Simulation summary

WSe2, sheet, +1% biaxial strain in its plane | SevenNet-l3i5 (machine-learned potential) | strain energy per atom 2.769 meV/atom | avg. in-plane σ_2D (tension > 0) 1.361 N/m